First-principles data

- adsorbed MoCl4 on the Si-terminated tetragonal-phase MoSi2(112) slab with a preadsorbed N(CH3)2 coverage of 4.0 nm⁻², slab area 1.24 × 10⁻¹⁴ cm² per cell: RPBE//rev-vdW-DF2 (remark: a rough estimate, and no saddle; the path's top lies elsewhere) penetration energy of the molecule through the preadsorbed layer vs. gas phase 2.31 eV
- AlH(CH3)2 at Al-terminated TiAl(110) (γ phase) precovered by 7.3 I per nm², slab area 1.37 × 10⁻¹⁴ cm² per cell: RPBE//rev-vdW-DF2 (remark: the layer has a lower arrangement that the search missed; the search may have missed a lower arrangement of the layer; may include a further rebuilding of the surface; a rough estimate, and no saddle; the path's top lies elsewhere) penetration energy of the molecule through the preadsorbed layer vs. gas phase 1.99 eV
- SiH4 adsorbed on Si-terminated Mo3Si(110) precovered with 7.4 Br per nm², 1.35 nm² cell: RPBE//rev-vdW-DF2 (remark: a rough estimate, and no saddle) penetration energy of the molecule through the preadsorbed layer vs. gas phase 1.61 eV